DFT results

copper at the coincidence interface joining Ru(0001) to a graphene bilayer, interfacial area of 0.82 nm² per solute, 13:16 surface-cell matching, rotated 13.9°, strains of -1% and -1% applied to the graphene; r2SCAN+rVV10 (remark: not checked against measurements; an idealized interface, with no sites tried inside the graphene); surface segregation energy E_seg^surf relative to substitution in bulk Ru, solute on the Ru fracture surface (negative if bound) -1.01 eV
Ti at the coincidence interface of Ru(0001) with Ti(0001), one impurity atom per 1.01 nm², near-coincidence match of 16:13 surface cells, in-plane rotation 13.9°, misfit accommodated by straining the titanium 2.2% and 2.2%; DFT-r2SCAN (remark: not checked against measurements; an idealized interface, with no sites tried inside the Ti; the conductor would break within itself first); surface segregation energy of the solute at the Ti fracture surface relative to a substitutional site in bulk Ru (negative = favorable) 1.89 eV
molybdenum at the coincidence interface joining Ru(0001) to β-Si3N4(0001), one solute per 1.58 nm² of interface, lattice-matched at 25:3 surface cells with a 30° twist, mismatch strain of 2.6% and 2.6% taken up by Si3N4; DFT-r2SCAN (remark: not checked against measurements; an idealized interface, with no sites tried inside the Si3N4; may not be fully relaxed; includes a transfer of charge that parted faces wouldn't have); free-surface segregation energy, solute on the Si3N4 fracture surface, referenced to a substitutional site in bulk ruthenium (negative if bound) 1.96 eV
Ti at the (10-13)[1-210] symmetric tilt grain boundary in hcp Ru, one solute atom per 0.67 nm²; DFT-r2SCAN (remark: not checked against measurements; the host has moments that may be an artifact); surface binding energy of the solute relative to a substitutional site in bulk Ru, negative for binding, at the most stable site on either fracture surface -0.58 eV